DFT results

According to r2SCAN meta-GGA, orthorhombic Ba2PtIn (Amm2, #38) has a wavelength at the reflectance minimum of 440 nm and a reflectivity at the dip of 38 %.
According to r2SCAN meta-GGA, monoclinic Ti4PSe5 (C2/m, #12) has a wavelength at the reflectance minimum of 440 nm and a reflectivity at the dip of 30 %.
At the r2SCAN meta-GGA level, LuPtSn (P-62m) shows a wavelength at the reflectance minimum of 440 nm and a reflectivity at the dip of 41 %.
At the r2SCAN meta-GGA level, tetragonal SrCa3Zn4 (P4/mmm, #123) shows a wavelength at the reflectance minimum of 660 nm and a reflectivity at the dip of 48 %.
At the r2SCAN meta-GGA level, orthorhombic Ni3Al2B2 (Cmmm, #65) shows a wavelength at the reflectance minimum of 620 nm and a reflectivity at the dip of 40 %.
According to r²SCAN+rVV10, hexagonal HfCl3 (P63/mcm, #193) has a wavelength at the reflectance minimum of 430 nm and a reflectivity at the dip of 8 %.
According to r2SCAN meta-GGA, orthorhombic Zn4GaAl (Pmmm, #47) has a wavelength at the reflectance minimum of 570 nm and a reflectivity at the dip of 76 %.
At the r2SCAN meta-GGA level, YHgTl (P-3m1) shows a wavelength at the reflectance minimum of 410 nm and a reflectivity at the dip of 54 %.
At the r2SCAN meta-GGA level, tetragonal TaVMn2 (P4/mmm, #123) shows a wavelength at the reflectance minimum of 470 nm and a reflectivity at the dip of 60 %.
According to r2SCAN meta-GGA, ZrRh4Zn2Si (P4/mmm) has a wavelength at the reflectance minimum of 660 nm and a reflectivity at the dip of 48 %.
According to r2SCAN meta-GGA, InTiSe2 (P-6m2) has a wavelength at the reflectance minimum of 440 nm and a reflectivity at the dip of 25 %.
According to r2SCAN meta-GGA, tetragonal CaYCu4Si4 (P4/mmm, #123) has a wavelength at the reflectance minimum of 400 nm and a reflectivity at the dip of 42 %.
At the r2SCAN meta-GGA level, cubic Nb2WMn (Fm-3m, #225) shows a wavelength at the reflectance minimum of 400 nm and a reflectivity at the dip of 51 %.
At the r²SCAN+rVV10 level, tetragonal Y4Cu3Bi8 (P-4m2, #115) shows a wavelength at the reflectance minimum of 560 nm and a reflectivity at the dip of 50 %.
At the r2SCAN meta-GGA level, monoclinic Mg3Zn2In2 (C2/m, #12) shows a wavelength at the reflectance minimum of 720 nm and a reflectivity at the dip of 72 %.
According to r2SCAN meta-GGA, NbNiRuIr (Pmmm) has a wavelength at the reflectance minimum of 400 nm and a reflectivity at the dip of 63 %.